DFT results

DFT-r2SCAN gives B₂Mo₂Ti(201) surface [#127] a surface energy of 3.03 J/m².
HSE06 with spin-orbit coupling gives BrMgNa₂Sb [#164] an excess of the least direct gap over the band gap by HSE06 with spin-orbit coupling of 0.00 eV and a narrowing of HSE06's band gap by spin-orbit coupling of 0.21 eV.
r2SCAN+rVV10 predicts that the (11-1) surface of K2TiSeS2 [C2/c] (remark: about 0.6 eV more on a face of like energy; the crystal distorts in a learned potential) has a semilocal electron affinity of 3.20 eV and a semilocal ionisation energy of 4.60 eV.
DFT-r2SCAN predicts that the (121) surface of MgHgSi2N4 [I-4] (remark: may be polar) has a surface energy of 2.24 J/m².
r2SCAN+U gives F₄₀LiNi₇TiY₇ [#1] a volume of 14.0 Å³ per atom.
r2SCAN+rVV10 predicts that InOSc₂(010) surface [#63] has a work function of 4.60 eV.
DFT-r2SCAN gives LaN₈SrTa₄ [#38] a net moment of 0.00 μB per atom.
DFT-r2SCAN gives In₈Mg₈Ni₁₅Ru [#216] a largest atomic moment of 0.53 μB, a magnetisation of 0.10 T, a size of the spin polarisation at Fermi level of 25 % and a lead of parallel spins over the best other order of 8 meV per magnetic atom.